First-principles data

DFT (r2SCAN) gives Co₂MnO₅(OH) (space group P1) (remark: the magnetic order is undecided) a max. atomic moment of 2.48 Bohr magnetons, a magnetic polarization J of 0.24 T and an E(lowest non-FM order) − E(FM) of 1 meV per magnetic atom.
DFT (r2SCAN) predicts that CaNb₄Pd₂ (space group I4/mmm) has a volume of 18.5 Å³ per atom.
r2SCAN+rVV10 gives Ag₁₂GaI₄ (space group C222) (spin-unpolarized) a theoretical band gap E_g of 0.00 eV.
DFT (r2SCAN) predicts that Cr₂W₂N₃ (space group P3̄m1) has a magnetic moment per atom of 0.00 μB per atom.
DFT (r2SCAN) predicts that HfCrSn2 (space group Immm) has a volume of 20.5 Å³ per atom.
r2SCAN+rVV10 gives Sc2Au3P4 (space group P21/c) an E_f of -0.73 eV per atom.
DFT (r2SCAN) gives ZrRuO₄ (space group P2/m) a theoretical band gap E_g of 0.00 eV.
DFT (r2SCAN) gives ThZrNbSb (space group P21/m) an E_f of -0.47 eV per atom.